First-principles data

Crystal, Symmetry, System, lab value, Theory, Remark, Result
trigonal Ba3MnO6Sb2, No. 147, "Cs_Ba (9-fold site), 1 in 9", -, PBEsol+DMFT, -, largest screened d-shell local moment in the paramagnetic phase 4.784 μ_B; maximum instantaneous local moment of a d shell 4.807 μ_B
Y6Ga2Al, P-62m, -, -, DFT-PBEsol, -, mean atomic volume 25.8 Å³ per atom
NaHgPS4, I-4, "(100) surface, 12.7 Å film", -, DFT (LDA), "doubtful: the cells may differ in a second way, such as a distortion that only some of them made, so their differences needn't come from the stated change", ionisation energy 5.56 eV
AlGaSc, -, "slab cut parallel to the (001) plane, about 8 Å thick (on the ordered crystal's own axes), with Ge for the outermost Ga", -, PBEsol+SOC, -, electron work function 3.30 eV
tetragonal CdMg2S5Zn2(100) surface, No. 119, 3.9 Å film, -, DFT (r2SCAN), -, mean nearest-neighbour (NN) spacing 2.314 Å; slab thickness between the outermost nuclei 3.595 Å; min. internuclear distance 2.238 Å
Ca3N, P63/mcm, "O substituting for N, 1 in 6", -, DFT-PBEsol, -, energy of substitution -3.25 eV
triclinic Ge5Se3Sn2Te4, No. 1, "neutral Te_Sn (next to 1 Se and 5 Te), 28-atom cell", -, PBE0, -, calculated largest Eg near the Fermi energy 0.504 eV; calculated gap between the highest occupied and lowest unoccupied levels 0.504 eV
cubic ScZn2Zr(110) surface, No. 225, 9.3 Å film, -, DFT (LDA), -, electron work function 4.16 eV
LiF, Fm-3m, "neutral Li interstitial, 32-atom cell", -, DFT (r2SCAN), -, largest displacement magnitude among host-lattice atoms 0.592 Å
monoclinic HfS8TiZr2, No. 6, "atomically thin sheet, 2 layers", -, HSE06+D3, -, ionisation energy 6.84 eV
vacancy-ordered double perovskite Cs2HfBr6, Fm-3m, "(111) surface, 18.7 Å film", -, r2SCAN+rVV10+SOC, -, electron affinity 2.87 eV
monoclinic In2Mg, No. 15, -, -, SevenNet-l3i5 (machine-learned potential), doubtful, lowest zone-center optical phonon frequency (negative if imaginary) 20.27 cm-1
triclinic Ga2LaSr, No. 2, "neutral Sr_i, 32-atom cell, from the pure elements", -, DFT (r2SCAN), -, energy of formation 2.00 eV
RuSn2, I4/mcm, "Be substituting for Sn, 1 in 16", -, HSE12s, -, electronic density of states near the Fermi level (within about 0.4 eV) 0.455 states/eV per atom
monoclinic ZrO2 (zirconium dioxide), No. 12, "(010) surface plane, 11.8 Å film", "ZrO2 (amorphous): mean surface energy = 0.7 J/m² (surface enthalpy, derived from calorimetric data)", DFT-PBEsol, -, surface energy per unit area 1.36 J/m²
β-NaFeO2-type cadmium germanium nitride, -, -, -, PET-OMat-S (machine-learned potential), -, mean atomic volume 13.6 Å³ per atom
orthorhombic Ge2Si2Sn, No. 44, "neutral V_Sn (site 1 of 2), 30-atom cell", -, DFT (r2SCAN), -, average outward movement of the atoms coordinating the defect site -0.387 Å; largest displacement magnitude among host-lattice atoms 0.455 Å
SrRu2Ge2, I4/mmm, -, -, hybrid DFT (HSE06), -, electronic density of states near the Fermi level (within about 0.4 eV) 0.218 states/eV per atom
tetragonal N2YZr, No. 123, "Ti_Y, 1 in 8", -, SCAN+rVV10, doubtful: it includes the strain energy of another functional's geometry, energy of substitution 0.51 eV
hexagonal Ca6GePd2, No. 189, -, -, DFT-PBEsol, -, electronic density of states near the Fermi level (within about 0.2 eV) 0.666 states/eV per atom; modulus of rigidity (Hill average) 15.91 GPa; Young's modulus E in the Hill approximation 42.20 GPa; elastic constant C11 56.06 GPa; elastic constant C12 35.43 GPa; elastic constant C13 30.42 GPa
rhombohedral Ga7Te10, No. 155, "neutral V_Ga (site 3 of 3), 34-atom cell, Ga-rich", -, DFT (r2SCAN), -, energy of formation 1.97 eV
rhombohedral CsHSe, No. 160, "Sb_Se, 1 in 16", -, DFT-PBEsol, -, calculated largest Eg near the Fermi energy 1.742 eV
hexagonal FePt6V2(10-10) surface, No. 189, 12.7 Å film, -, r2SCAN+rVV10, not the ground state; doubtful: it includes the strain energy of another functional's geometry, surface energy per unit area 2.54 J/m²
beta-PbO2, P42/mnm, "Sc substituting for Pb, 1 in 8", "undoped PbO2 (β, P42/mnm): optical gap = 1.7 eV", hybrid DFT (HSE06), -, calculated largest Eg near the Fermi energy 0.309 eV; calculated gap between the highest occupied and lowest unoccupied levels 0.309 eV
tetragonal AlCdMgSc, No. 139, -, -, DFT (LDA), doubtful: it includes the strain energy of another functional's geometry, formation energy -0.23 eV/atom
cinnabar mercury telluride, -, "Ca_Hg, 1 in 12", -, DFT (r2SCAN), -, a 4.682 Å; lattice parameter c 10.57 Å; mean distance between the dopant and its 2 nearest neighbours 3.083 Å; per-atom volume change ΔV/V0 0.455 %
C40 niobium disilicide, No. 181, -, formation enthalpy = -32.1 kcal/mol (298 K), DFT (LDA), doubtful: it includes the strain energy of another functional's geometry, formation energy -0.65 eV/atom
cubic SrNiO3 (strontium nickelate), No. 221, "neutral V_Sr, 40-atom cell", -, DFT (r2SCAN), -, average outward movement of the atoms coordinating the defect site 0.140 Å; largest displacement magnitude among host-lattice atoms 0.140 Å
Pt2AuSn4, R-3m, -, -, BEEF-vdW, -, electronic density of states near the Fermi level (within about 0.2 eV) 0.337 states/eV per atom
trigonal AsS2Y3(10-10) surface, No. 164, 3.4 Å film, -, DFT (r2SCAN), -, surface energy per unit area 1.21 J/m²
La3Rh2InGa2, Amm2, -, -, SevenNet-0 (machine-learned potential), -, aggregate shear-wave velocity VS 1.284 km/s; Debye temperature from elastic constants 148.8 K
rhombohedral GaInSb2, No. 160, "Pb_In (site 2 of 2), 1 in 8", -, MACE-MPA-0 (machine-learned potential), -, energy of substitution 0.72 eV